Computed values

formula; case; theory; remark; result
Mn_Al at the Σ5 (310)[001] STGB of CsCl-type IrAl; replacing Al at the most compressed boundary site, coverage of one solute atom per 0.85 nm²; r²SCAN; not checked against measurements; segregation energy from substitutional solution in the IrAl bulk (negative when the solute is bound) 0.49 eV
S substituting for Ir at the metastable form of the coincidence interface of IrAl(110) with O-terminated α-quartz SiO2(0001); one solute atom per 1.27 nm², matched at 10:6 surface cells, rotated by 0°, SiO2 strained by 1.4% and -0.6%; r²SCAN; "not checked against measurements; an idealized interface, with no sites tried inside the SiO2; the partner has distorted; the clean interface may be only metastable; the host has moments that may be an artifact"; min E_seg vs. substitutional solute in bulk IrAl (E_seg < 0: segregation favored) -5.08 eV